When In6P3SbAs2 (No. 12) is calculated with hybrid DFT (HSE06) (remark: doubtful: the cell and its end members may not have kept one structure), the energy of mixing from In2PSb and In2PAs in the C2/m structure is 7.591 meV/atom.